Computed values

| crystal | symmetry | functional | remark | result |
|---|---|---|---|---|
| Sr2AgAs | #166 | WC | doubtful | hole eff. mass (directional harmonic avg.) 0.580 m_0 |
| GdGa3O6 | #146 | r²SCAN | doubtful | hole eff. mass (directional harmonic avg.) 2.972 m_0 |
| Mg2ZnIn2Se6 | #1 | r²SCAN | - | hole eff. mass (directional harmonic avg.) 0.555 m_0; Hill shear modulus 17.30 GPa; Young's modulus (Voigt–Reuss–Hill average) 44.70 GPa; Γ-point frequency of the computational cell's topmost phonon branch 319.8 cm⁻¹; energy relative to the composition-weighted average of Zn3In2Se6 and Mg3In2Se6 in their R3 forms 1.821 meV/atom; polycrystalline Poisson's ratio ν (Hill average) 0.291 |
| MgAs4O8 | P-1 | GGA-PBEsol | doubtful | hole eff. mass (directional harmonic avg.) 1.580 m_0 |
| Cu2SnCl6 | #148 | rVV10 | doubtful: the gap is so narrow that the bands may be inverted | hole eff. mass (directional harmonic avg.) 3.505 m_0 |
| LiFeF6 | #149 | r²SCAN | doubtful | hole eff. mass (directional harmonic avg.) 4.510 m_0 |
| Au2N2C2SO | #6 | LDA | doubtful: it relaxed to a cell whose proportions differ from the given one's by over 8% | hole eff. mass (directional harmonic avg.) 0.755 m_0 |
| LiAg2La3O6 | #12 | r²SCAN | doubtful | hole eff. mass (directional harmonic avg.) 2.166 m_0 |